Computed values

[r2SCAN ΔSCF on r2SCAN+rVV10 geometries] bare GaAs(110), surface Ga atom (bonded to 3 As, and to Cl of the adsorbate; 0.6 Å below the adsorbate-free surface's top heavy atom) beside intact adsorbed Cl2, coverage 0.74 per nm² (remark: its lab check passed, but had no case like this; its calibration, in a metal, may not carry over; at best metastable, as a reacted form is lower): Ga 2p3/2 BE (vs. E_vac of the adsorbate-free surface, one-point calibration to experiment) = 1122.09 eV
[DFT-r2SCAN] amorphous In-Ga-Zn oxide (In:Ga:Zn = 1:3:6), O atom (bonded to 3 Zn; 3.10 Å from the defect) at an O vacancy (charge 0; the missing O was bonded to 1 Ga and 3 Zn; nearest metals Ga at 1.6 Å, Zn at 1.7 Å, Zn at 1.8 Å, Zn at 2.7 Å and Zn at 3.0 Å) (remark: such values missed their lab check; a learned potential made the glass): ¹⁷O quadrupolar coupling constant C_Q = 5.27 MHz, electric-field-gradient (EFG) asymmetry η = 0.26
[DFT-HSE06] ordered In0.75Al0.25As [P-43m, no. 215], bromine replacing arsenic, ordered alloy, chemical potentials referenced to the elemental phases (remark: not checked against measurements): defect formation energy with E_F halfway between the VBM and CBM = 0.08 eV, equilibrium charge state for a mid-gap Fermi level = 2 e, formation energy in the +2 charge state with the Fermi level at the valence band maximum = -0.95 eV
[r2SCAN with half a core hole] a-InGaZnO4 cooled at a rate of 270 × 10¹² K/s, O atom (neighbours In at 2.03 Å (which has 5 O), In at 2.04 Å (5 O), In at 2.36 Å (6 O); 3.99 Å from the defect) at an O vacancy (charge 0; the missing O was bonded to 1 In, 1 Ga and 2 Zn; nearest metals In at 1.6 Å, Zn at 1.8 Å, Ga at 2.3 Å, Zn at 2.8 Å and Ga at 3.4 Å) (remark: such values missed their lab check; a learned potential made the glass): O K-edge XAS onset shift vs. the same atom in the defect-free structure = -0.08 eV, change in oxygen K-edge X-ray absorption centroid energy from that of the same atom without the defect = 0.10 eV
[DFT-r2SCAN] amorphous InGaZnO_x (In/Ga/Zn molar ratio 5/1/3), O atom (neighbours Ga at 1.82 Å (which has 4 O), In at 2.07 Å (5 O), In at 2.19 Å (6 O)), defect-free, quenched sample 5 (remark: not checked against measurements; a learned potential made the glass): O 1s binding energy shift in the initial-state approximation, relative to the O mean in the pristine film = 0.16 eV
[r2SCAN ΔSCF] amorphous ternary oxide containing indium and gallium in a mole ratio of 1 to 5, Ga atom (with a share of the trapped electrons; neighbours O at 1.94, 2.00, 2.01 and 2.20 Å; nearest metal Ga at 2.54 Å; 3.38 Å from the defect) at interstitial H (charge -1; as a hydroxyl; nearest metals Ga at 2.4 Å, Ga at 2.5 Å, Ga at 2.5 Å, Ga at 2.7 Å and Ga at 2.8 Å) (remark: not checked against measurements; a learned potential made the glass; metals trap two of the electrons, and in HSE06 such forms are almost never as stable as charge +1; without the cell's charged background, about 0.2 eV higher per unit of positive charge): ΔBE(Ga 2p) relative to the Ga mean in the defect-free film = -0.25 eV
[PBEsol on r2SCAN+rVV10 geometries] short-circuited W(110)/Pca2_1-ZrO2(001)/W(110) heterostructure, 8 cation planes thick, bcc W strained to fit the film, abrupt single-domain model, polarization counted from cubic fluorite, with 1/2 O removed and 1/2 F added for each outermost cation at its top interface, polarized toward the top interface (remark: not checked against measurements): Φ_n(top interface) − Φ_n(stoichiometric top interface) = -0.37 eV
[RPBE//rev-vdW-DF2] adsorbed H2 on RhAl(110) (mixed Al/Rh termination, CH3 precoverage 8.9 nm⁻²), 1.01 nm² cell (remark: the same calculation in rev-vdW-DF2 missed its lab check on clean surfaces): adsorption energy ΔE_ads (exothermic negative) = 0.02 eV
[HISS] zinc-blende InP [F-43m], Re on In's site, net spin 2 μB at charge +2 and 1 μB at charge +1: mass-weighted structural difference ΔQ = (Σ m_i ΔR_i²)^½ between charge states +2 and +1 = 1.55 amu^½ Å, largest atomic displacement between the +2 and +1 charge states = 0.04 Å
[DFT-r2SCAN] amorphous InGaZnO_x (In/Ga/Zn molar ratio 10/1/1), O atom (bonded to 2 In and 1 Zn; 3.19 Å from the defect) at an O vacancy (charge +2; the missing O was bonded to 2 In and 1 Zn; nearest metals Zn at 2.2 Å, In at 2.3 Å, In at 2.9 Å, Ga at 3.0 Å and In at 3.6 Å) (remark: not checked against measurements; a learned potential made the glass; without the cell's charged background, about 0.2 eV higher per unit of positive charge; with the core hole its sign may differ): O 1s binding energy shift in the initial-state approximation, relative to the O mean in the pristine film = -0.17 eV, initial-state ΔBE(O 1s) vs. the same atom without the defect = -0.01 eV
[DFT-r2SCAN] amorphous ternary oxide containing indium and gallium in a mole ratio of 2 to 1, In atom (bonded to 5 O and 1 H; to 5 O without the defect; 2.09 Å from the defect) at interstitial H (charge -1; as H on metal; nearest metals Ga at 1.6 Å, In at 2.1 Å, Ga at 3.0 Å, Ga at 3.1 Å and Ga at 3.4 Å) (remark: such values missed their lab check, which had only other elements; a learned potential made the glass; usually not the lowest form at this charge): ¹¹⁵In C_Q = -224 MHz, electric-field-gradient (EFG) asymmetry η = 0.86
[HSE06-D3(BJ) on r2SCAN+rVV10 geometries] bilayer of BiTeI (Te-Bi-I from the bottom) on BiTeI (I-Bi-Te from the bottom) midway between AcB CaB and AcB AbC stacking, sites lettered from the bottom, anions in capitals (remark: not checked against measurements; sensitive to the layer spacing, which this method didn't relax): energy relative to AcB CaB stacking = 45.47 meV per unit cell
[r2SCAN+rVV10] Ge(100)-(2×1) surface with one OH and one H per dimer (all OH on the same side of the dimer row), etch step (*Ge)2(*GeH)Ge(OH) + HF(g) + HF(g) → (*Ge)(*GeH)GeF(OH) + *GeH + HF(g) (HF breaking the Ge-Ge back bond, with a second HF as the proton's relay), at the Ge that starts bonded to O at 1.80, Ge at 2.44, Ge at 2.45 and Ge at 2.52 Å, whose 2.44 Å bond breaks, 1.28 nm² cell (remark: its k-points omit Γ, so the gap may be too wide): vacuum-referenced highest occupied eigenvalue of the slab prior to the step = -5.08 eV, position of the slab's lowest empty level prior to reaction, with the vacuum level set to zero = -3.68 eV, position of the slab's highest occupied electronic level after the step and loss of any gaseous product (vacuum level set to zero) = -5.43 eV, vacuum-aligned lowest unoccupied level of the product slab, free of gaseous products = -4.01 eV
[RPBE] trivalent Si (one dangling bond, neighbors Ge, O and Si) near the interface between SiO2 and (001)-oriented Si0.5Ge0.5 epitaxially strained to Si, 0.7 Å into the Si0.5Ge0.5 from interface 2, total charge 0, reaction: Si• + HF → Si-F + H (remark: one path at one site in one model; the released atom ends up bonded, not free; an end point may not be fully relaxed; more than one step, with one saddle converged; the path dips below its end; not checked against measurements): reverse reaction barrier = 1.09 eV
[DFT-HSE06] monoclinic Ga2O3, Rh_Ga defect, charge +2, spin 1, on the Ga site with 6 O at a mean 2.00 Å, about Cs symmetry, nucleus: O with 3 Ga at 1.93 to 2.18 Å and 1 Rh at 1.94 Å, 1.94 Å from the atom with the most spin: atomic p spin population ρ_p (PAW sphere) = 0.045 electrons
[r2SCAN molecular dynamics] initially adsorbate-free Ru(0001) slab with O added at an areal density of 1.3 nm⁻², recoil ejection of Ru from the surface, kick along the outward normal to the Ru atom, which has 9 Ru-Ru and 1 Ru-O bonds to the surface and lies 1.09 Å below the highest atom, 0.76 nm² cell at 0 K, one trajectory after a recoil of 9.393 eV: displacement of Ru along the outward surface normal after 131.2 fs = 3.54 Å, displacement of Ru along the outward surface normal after 167.2 fs = 4.03 Å, displacement of Ru along the outward surface normal after 209.2 fs = 4.52 Å
[binary-encounter-Bethe (BEB) theory on G0W0 levels//ωB97X-D3(BJ)] gaseous CHF=CH, name: 2-fluorovinyl radical (remark: not checked against measurements): total ionisation cross section σ_ion for 100 eV electrons = 5.55 Å², total ionisation cross section σ_ion for 200 eV electrons = 4.69 Å², total ionisation cross section σ_ion for 500 eV electrons = 2.90 Å², total ionisation cross section σ_ion for 1000 eV electrons = 1.79 Å²
[DFT-HSE06] Si dangling bond (backed by three C) with added OH near the interface of SiO2 on the polar faces of 4H-SiC (model 3), 0.7 Å into the 4H-SiC from interface 1, the Si face, (0001), of 4H-SiC against SiO2 (remark: one site in one model; shallow levels aren't counted; a lower structure may be missing; its depth differs with its charge): stable net charge throughout the forbidden gap of the 4H polytype of SiC = 0.00 e
[r2SCAN+rVV10 on rev-vdW-DF2 geometries] clean RuO2(110) surface, ordered monolayer of the phosphonic acid C8H19O3P (R-PO(OH)2 → RPO3H* + H*, R = octyl, H* on a surface anion), 3.4 molecules per nm², 2 per cell (remark: not checked against measurements; r2SCAN+rVV10's magnetism here may be an artefact): surface work function prior to functionalisation = 5.61 eV
[r2SCAN+rVV10//rev-vdW-DF2] the reaction CH2NH* → CH2* + NH* on Al-terminated Ni2Al3(10-11) (remark: not checked against measurements): reaction energy at infinite separation of the adsorbed species = -0.91 eV
[rev-vdW-DF2] TMS-functionalized SiO2(101) (α-cristobalite, 2.4 OTMS and 2.4 OH per nm²), band of the antisymmetric Si-O stretch of O bonded to two Si (one mode per cell) at the reacting site after the step O-H* + SiMe3(NMe2) → O-SiMe3* + HNMe2, 1.6 nm² cell (remark: such values missed their lab check in r2SCAN+rVV10; one of several forms of this termination; the product may have lower forms): ν̃_harm = 1035 cm^-1
[rev-vdW-DF2 with spin-orbit coupling] monolayer InS isostructural with GaSe, on a monolayer of polar In2S3 isostructural with α-In2Se3, 1×1 on 1×1 cells, the polar layer strained to fit, the polar layer's dipole away from GaSe-type InS, which lies on its sixfold side (remark: not checked against measurements): valence band offset (GaSe-type InS's edge minus the polar layer's) = 0.647 eV, valence band edge of GaSe-type InS relative to the vacuum below the polar layer = -5.116 eV, conduction band offset (GaSe-type InS's edge minus the polar layer's) = 1.002 eV, conduction band edge of GaSe-type InS relative to the vacuum below the polar layer = -3.555 eV
[r2SCAN with semicore states] amorphous InGaZnO_x (In/Ga/Zn molar ratio 2/3/1), O atom (bonded to 1 In, 2 Ga and 1 Zn at 1.84 to 2.29 Å), defect-free, quenched sample 8 (remark: such values missed their lab check; a learned potential made the glass): ¹⁷O quadrupolar coupling constant C_Q = 3.34 MHz
[DFT-HSE06] an O vacancy with added H near the interface of amorphous ZrO2 on amorphous Al2O3, 0.6 Å into the amorphous ZrO2 from interface 1 (remark: one site in one model; a nearby site is lower; a lower state of another sort isn't counted; not checked against measurements): binding energy of H relative to a free H atom (positive if bound), charge state +1 before and after binding = 3.19 eV